First-principles data

We ran DFT-r2SCAN on HfCrN<sub>2</sub> [P3m1] and found that its density of states N(E) averaged over approximately E<sub>F</sub> ± 0.2 eV is 0.512 states/eV per atom, its ⟨v<sub>F</sub>⟩ is 3.793 10⁵ m/s, its spin polarization near E<sub>F</sub> is 19.01 % and its largest local spin magnetic moment μ<sub>spin</sub> is 2.762 Bohr magnetons.